First-principles data

ordered ZnSe$_{0.5}$Te$_{0.25}$S$_{0.25}$ (No. 121) | r²SCAN | lattice parameter along the a axis: 5.710 angstrom | cell length c: 11.39 angstrom